Simulation summary

N6W5 (space group P6_3/mcm, #193) by r²SCAN → plasma energy ħω_p 1.67 eV, Fermi velocity vF (rms) 4.17 ×10⁵ m/s, ρ·λ 78.0 ×10⁻¹⁶ Ω m², min. plasma freq. 1.63 eV, ħω_p (max) 1.69 eV, ρλ product along the best axis 75.3 ×10⁻¹⁶ Ω m²
Ba5As9 (space group Fdd2) by r2SCAN+rVV10 → volume per atom 30 Å^3/atom
MnCoNiAl (space group F-43m) by r²SCAN → average QTAIM atomic volume of Mn 10.8 Å³, average QTAIM atomic volume of Co 15.1 Å³, average QTAIM atomic volume of Ni 15.4 Å³, average QTAIM atomic volume of Al 5.9 Å³
Al3CZr3 (space group Fd-3m, #227) by r²SCAN → volume per atom 17 Å^3/atom